Computed values

La2ScAlO6 (P4/mmm)
functional: DFT (r2SCAN)
conduction-band effective mass: 0.60 m_e

ordered Bi2Te1.5Se1.5, two-dimensional crystal, biaxial strain ε∥ = +1.5%
functional: WC
conduction-band effective mass: 0.09 m_e

SiGe (P3m1), +2.25% shear strain between [1-100] and [0001]
functional: DFT (LDA)
remark: doubtful: the gap is so narrow that the bands may be inverted
conduction-band effective mass: 0.23 m_e

HfGe3Si2N8 (Pm)
functional: DFT (PBE)
conduction-band effective mass: 0.34 m_e

ordered Zr0.25Hf0.75O2 (Cmmm), +1.8% [001]/[100] shear strain
functional: DFT (PBE)
conduction-band effective mass: 0.87 m_e

Ga2SeS (R3m)
functional: r²SCAN+D3(BJ)
conduction-band effective mass: 0.40 m_e

Al3BN4 (Cmc2_1)
functional: DFT (LDA)
conduction-band effective mass: 0.56 m_e

Sn3N4 (I-43d)
functional: DFT (LDA)
conduction-band effective mass: 0.11 m_e